amorphous indium zinc oxide with an atomic In:Zn ratio of 2:1, O atom (bonded to 3 In and 1 Zn; 3.64 Å from the defect) at interstitial H (charge -1; as a hydroxyl; nearest metals Zn at 2.6 Å, In at 2.7 Å, In at 2.8 Å, Zn at 2.9 Å and In at 3.1 Å)
functional: HSE06 on r²SCAN geometries
remark: such values missed their lab check; a learned potential made the glass; it may ionize in a larger cell; metals trap two of the electrons, and in HSE06 such forms are almost never as stable as charge +1; the sign means little, as η is near 1
oxygen-17 quadrupolar coupling C_Q: -2.35 MHz

amorphous phase of In-Ga-Zn-O with 1:3:6 cation stoichiometry, O atom (bonded to 2 Ga and 1 Zn; to 3 Ga and 1 Zn without the defect; 2.16 Å from the defect) at an O vacancy (charge +2; the missing O was bonded to 1 Ga and 2 Zn; nearest metals Ga at 1.8 Å, Zn at 2.6 Å, Zn at 3.0 Å, Zn at 3.3 Å and Zn at 3.5 Å)
functional: LAK on r²SCAN geometries
remark: such values missed their lab check; a learned potential made the glass; includes a lasting rearrangement of the glass
oxygen-17 quadrupolar coupling C_Q: 3.80 MHz

amorphous gallium zinc oxide with an atomic Ga:Zn ratio of 1:5, O atom (bonded to 1 Ga and 2 Zn; 2.16 Å from the defect) at interstitial H (charge +1; as a hydroxyl; nearest metals Zn at 2.4 Å, Zn at 2.5 Å, Zn at 2.5 Å, Zn at 2.6 Å and Zn at 2.6 Å)
functional: r2SCAN meta-GGA
remark: such values missed their lab check; a learned potential made the glass
oxygen-17 quadrupolar coupling C_Q: 5.19 MHz
quadrupole asymmetry parameter η: 0.25

amorphous In-Ga-Zn oxide (In:Ga:Zn = 4:1:1), O atom (bonded to 3 In; 2.48 Å from the defect) at an O vacancy (charge 0; the missing O was bonded to 1 In and 2 Ga; nearest metals Ga at 1.4 Å, In at 1.9 Å, Ga at 2.0 Å, In at 3.5 Å and In at 3.6 Å)
functional: r2SCAN meta-GGA
remark: such values missed their lab check; a learned potential made the glass
oxygen-17 quadrupolar coupling C_Q: 5.14 MHz
quadrupole asymmetry parameter η: 0.40

amorphous phase of In-Ga-Zn-O with 2:1:3 cation stoichiometry, O atom (bonded to 3 In and 1 Zn; 2.81 Å from the defect) at an O vacancy (charge 0; the missing O was bonded to 2 In and 1 Zn; nearest metals Zn at 1.7 Å, In at 1.9 Å, In at 2.1 Å, In at 3.3 Å and Zn at 3.5 Å)
functional: LAK on r²SCAN geometries
remark: such values missed their lab check; a learned potential made the glass; it may ionize in a larger cell
oxygen-17 quadrupolar coupling C_Q: -0.91 MHz

amorphous phase of In-Ga-Zn-O with 1:1:4 cation stoichiometry, O atom (bonded to 1 Ga and 3 Zn at 1.83 to 2.12 Å), defect-free, melt-quenched sample 2
functional: r²SCAN with semicore states
remark: such values missed their lab check; a learned potential made the glass
oxygen-17 quadrupolar coupling C_Q: -3.19 MHz

amorphous indium zinc oxide with an atomic In:Zn ratio of 1:3, O atom (bonded to 2 In and 2 Zn at 1.90 to 2.57 Å), defect-free, melt-quenched sample 3
functional: r²SCAN with semicore states
remark: such values missed their lab check; a learned potential made the glass
oxygen-17 quadrupolar coupling C_Q: 2.15 MHz

amorphous indium gallium oxide with an atomic In:Ga ratio of 3:1, O atom (bonded to 4 Ga; 3.19 Å from the defect) at interstitial H (charge +1; as a hydroxyl; nearest metals In at 2.4 Å, Ga at 2.6 Å, In at 2.7 Å, In at 2.9 Å and Ga at 3.2 Å)
functional: r2SCAN meta-GGA
remark: such values missed their lab check; a learned potential made the glass
oxygen-17 quadrupolar coupling C_Q: 2.76 MHz
quadrupole asymmetry parameter η: 0.43